* CaCr$_2$P$_2$ [I4/mmm, tetragonal], (001) surface plane, half a layer of Ca termination above P: r²SCAN on-site magnetic moment μ of the outermost Cr atoms 2.67 μ_B
* α-MgAgSb, Ag$_{\mathrm{Mg}}$, Δμ at the growth limit of lowest defect ΔH$_f$: r2SCAN with HSE06 band edges energy of defect formation with the Fermi level at the gap centre 0.21 eV
* α-Ti$_2$Se, (010) surface plane, Ti termination above TiSe: r²SCAN average surface stress (f$_{xx}$ + f$_{yy}$)/2 (positive in tension) 1.3 N/m
* cubic LaAlO$_3$, (210) surface plane, half a layer of LaO termination above AlO$_2$: r²SCAN Δz of surface La (positive away from the slab center) -0.14 Å, Δz of surface O (positive away from the slab center) -0.26 Å
* Ca2MgO3 [P-3m1], (10-12) surface, ending in Ca2MgO3 over Ca2MgO3: r²SCAN unoccupied surface-state depth (E$_c$ − E$_{ss}$) 0.93 eV, average surface stress (f$_{xx}$ + f$_{yy}$)/2 (positive in tension) 2.5 N/m
* Sc2(CN2)3 [R-3c], Al on Sc's site: r2SCAN with HSE06 band edges number of unpaired spins in charge state +1 1, number of unpaired spins in charge state 0 0.00
* ZnCN$_2$ [I$\bar{4}$2d, tetragonal], Si$_{\mathrm{N}}$: r2SCAN with HSE06 band edges (remark: further charges may be stable) transition level ε(3+/1+) measured from the VBM 1.46 eV, transition level ε(3+/1+) measured down from the CBM 3.44 eV, transition level ε(0/1−) measured from the VBM 2.96 eV, transition level ε(0/1−) measured down from the CBM 1.94 eV
* CsSm(CO$_3$)$_2$ [C2/c, monoclinic], Tm$_{\mathrm{Sm}}$: r2SCAN with HSE06 band edges number of unpaired spins in the +1 charge state (4f electrons not counted) 1, number of unpaired spins in the 0 charge state (4f electrons not counted) 0.00
* MgTaIr2 [I4/mmm], (001) surface, ending in half a plane of MgTa over 2 Ir: r²SCAN WF 3.55 eV
* ScInS2 [P63/mmc], (0001) surface, ending in half a plane of In over S: r²SCAN average surface stress (f$_{xx}$ + f$_{yy}$)/2 (positive in tension) 0.2 N/m
* TaVO$_5$ [P4/n, tetragonal], (101) surface plane, O termination above half a layer of O and O, from the bulk band edges: HSE06 ionization energy 9.57 eV
* Bi2P4O13 [C2/c], F on O's site, site 8f at 0.11 0.49 0.39: HSE06 (remark: further charges may be stable) transition level ε(1+/1−) measured from the VBM 4.23 eV, transition level ε(1+/1−) measured down from the CBM 2.11 eV
* ZnAs$_2$ [P4$_3$2$_1$2, tetragonal], Si$_{\mathrm{As}}$, Wyckoff 8b, (x, y, z) = (0.17, 0.69, 0.45): r2SCAN with HSE06 band edges transition level ε(0/1−) measured from the VBM 0.43 eV, transition level ε(0/1−) measured down from the CBM 1.30 eV
* Y$_3$In$_5$ [Cmcm, orthorhombic], (111) surface plane, In termination above In and Y: r²SCAN average surface stress (f$_{xx}$ + f$_{yy}$)/2 (positive in tension) 1.2 N/m
* LaP$_7$ [P2$_1$/c, monoclinic], (011) surface plane, half a layer of P termination above 2 P and LaP$_2$: r²SCAN surface energy σ 0.83 J m-2
* Ca$_4$Nb$_2$O$_9$ [P2$_1$/c, monoclinic], V$_{\mathrm{O}}$, site multiplicity 4, Wyckoff letter e, coordinates 0.15 0.67 0.6: DD-RSH-CAM (remark: further charges may be stable; By its imaginary polar vibration the perfect crystal would distort at 0 K, and these numbers are for the undistorted form) transition level ε(2+/1+) measured from the VBM 4.74 eV, transition level ε(2+/1+) measured down from the CBM 1.12 eV